Calculated properties

compound	system	theory	remark	result
HfSe2-supported SnSSe layer (S-Sn-Se bottom to top) in the registry halfway between AbC AbC and AbC BcA	sites lettered from the bottom, anions in capitals, strained to a common lattice	rev-vdW-DF2	not checked against measurements; sensitive to the choice of valence shells	relative energy with respect to AbC AbC stacking 29.33 meV per unit cell; perpendicular distance between facing atomic planes of neighbouring layers 3.102 Å
PtS2-supported PtSSe layer (S-Pt-Se bottom to top) in AbC BcA registry	sites lettered from the bottom, anions in capitals, strained to a common lattice	r2SCAN+rVV10	not checked against measurements	relative energy with respect to AbC AbC stacking 30.76 meV per unit cell; perpendicular distance between facing atomic planes of neighbouring layers 3.038 Å; ΔV (top vacuum − bottom vacuum) 714.2 mV; rigid-layer shear (C) mode frequency 14.1 cm-1; layer-breathing mode (LBM) frequency for rigid layers 29.3 cm-1; areal density of electrons transferred from the bottom to the top layer 0.54 ×10¹² cm⁻²
bilayer of BiTeCl (Cl-Bi-Te from the bottom) on BiTeCl (Te-Bi-Cl from the bottom) in AbC BcA stacking	sites lettered from the bottom, anions in capitals	HSE06-D3(BJ) on r2SCAN+rVV10 geometries	not checked against measurements; sensitive to the layer spacing, which this method didn't relax	relative energy with respect to AbC AbC stacking -11.80 meV per unit cell
parallel bilayer of CdI2-type ZnBr2 on PtSe2 in AbC BcA stacking	sites lettered from the bottom, anions in capitals, strained to a common lattice	r2SCAN+rVV10	not checked against measurements	relative energy with respect to AbC AbC stacking -4.49 meV per unit cell; perpendicular distance between facing atomic planes of neighbouring layers 3.236 Å; ΔV (top vacuum − bottom vacuum) 153.3 mV; rigid-layer shear (C) mode frequency 13.9 cm-1; layer-breathing mode (LBM) frequency for rigid layers 26.7 cm-1; areal density of electrons transferred from the bottom to the top layer -3.97 ×10¹² cm⁻²